First-principles data

Formula  System  Functional  Remark  Common logarithm of the rate in s⁻¹ per empty site for crossing the barrier from the gas at 1 Torr and 25 °C  Common logarithm of the rate in s⁻¹ per empty site for crossing the barrier from the gas at 1 Torr and 250 °C  Common logarithm of the rate in s⁻¹ per empty site for crossing the barrier from the gas at 1 Torr and 600 °C
Si(100)(2×1) with two H atoms per dimer (one on each Si)  etch step (*Si)2(*SiH)Si(CH3) + HCl(g) → (*Si)2SiCl(CH3) + *SiH2 (HCl breaking the Si-Si dimer bond), periodic slab with a lateral area of 1.18 nm²  transition-state theory on RPBE//r2SCAN+rVV10  r2SCAN+rVV10 missed its lab check on barriers  -23.2  -12.0  -5.9